{"formula": "the reaction CH3CH(CH3)OH* → CH3CH(CH2)OH* + H* on Mo(110) precovered with 3.6 PF3 per nm²", "case": "1.12 nm² cell", "xc": "harmonic transition-state theory on rev-vdW-DF2", "remark": "this method missed its lab check on clean surfaces' barriers; may be too fast, as any rise to the separated fragments isn't counted", "200 °C forward rate constant, log10(k/s⁻¹)": 7.2, "300 °C forward rate constant, log10(k/s⁻¹)": 8.1, "400 °C forward rate constant, log10(k/s⁻¹)": 8.7}
{"formula": "hfac ligand transfer from BHOC(CF3)(CHC(CF3)(O))* to the Ir(100) surface to give BH*", "case": "hfac: hexafluoroacetylacetonate", "xc": "harmonic transition-state theory on rev-vdW-DF2", "remark": "this method missed its lab check on barriers", "200 °C forward rate constant, log10(k/s⁻¹)": 6.2, "300 °C forward rate constant, log10(k/s⁻¹)": 7.4, "400 °C forward rate constant, log10(k/s⁻¹)": 8.2, "log10 of the reverse rate coefficient in s⁻¹ per surface site at 300 °C, for unit coverages of the reacting species": 3.0}
{"formula": "H scission from adsorbed tmeda to give CH3N(CH3)CH2CHN(CH3)CH3* and H* on Co/Si-terminated CoSi2(110)", "case": "tmeda: tetramethylethylenediamine", "xc": "harmonic transition-state theory on optB88-vdW//rev-vdW-DF2", "remark": "the same calculation in rev-vdW-DF2 missed its lab check on barriers", "200 °C forward rate constant, log10(k/s⁻¹)": 5.4, "300 °C forward rate constant, log10(k/s⁻¹)": 7.0, "400 °C forward rate constant, log10(k/s⁻¹)": 8.1, "log10 of the reverse rate coefficient in s⁻¹ per surface site at 300 °C, for unit coverages of the reacting species": 4.0, "log₁₀ of the surface reaction probability per collision from the gas phase at 300 °C": -0.1}
{"formula": "the reaction RhCl(PF3)2* → RhCl(PF3)* + PF3* on Rh(111) precovered with 10.2 O per nm²", "case": "1.57 nm² cell", "xc": "harmonic transition-state theory on RPBE//rev-vdW-DF2", "remark": "the barrier may be too high, as the path starts above the reactants' lowest state; may be too fast, as any rise to the separated fragments isn't counted", "200 °C forward rate constant, log10(k/s⁻¹)": -4.2, "300 °C forward rate constant, log10(k/s⁻¹)": -1.3, "400 °C forward rate constant, log10(k/s⁻¹)": 0.7, "base-10 logarithm of the reaction probability per incident gas molecule at 300 °C, if not blocked by the layer": -19.8}
{"formula": "breakdown of AlH(CH3)F already adsorbed on Al/Ru-terminated RuAl(110) into AlHF* and CH3*", "xc": "harmonic transition-state theory on r2SCAN+rVV10//rev-vdW-DF2", "remark": "the same calculation in rev-vdW-DF2 missed its lab check on barriers; only an estimate, as no saddle converged; the slab's lower magnetic state isn't used", "200 °C forward rate constant, log10(k/s⁻¹)": 11.8, "300 °C forward rate constant, log10(k/s⁻¹)": 11.9, "400 °C forward rate constant, log10(k/s⁻¹)": 12.0, "log10 of the reverse rate coefficient in s⁻¹ per surface site at 300 °C, for unit coverages of the reacting species": 9.1, "log₁₀ of the surface reaction probability per collision from the gas phase at 300 °C": 0.0}
{"formula": "reaction Ru(CH2CHCHCH2)(PhEt)* → Ru(CH2CHCHCH2)* + PhEt* on Ru(0001) precovered with 5.0 O per nm²", "case": "1.59 nm² cell, PhEt: ethylbenzene", "xc": "harmonic transition-state theory on optB88-vdW//rev-vdW-DF2", "remark": "the same calculation in rev-vdW-DF2 missed its lab check on clean surfaces' barriers; a pose with a barely broken bond is lower; an adsorbed state may be short-lived; may be too fast, as any rise to the separated fragments isn't counted", "200 °C forward rate constant, log10(k/s⁻¹)": 11.1, "300 °C forward rate constant, log10(k/s⁻¹)": 11.5, "400 °C forward rate constant, log10(k/s⁻¹)": 11.7}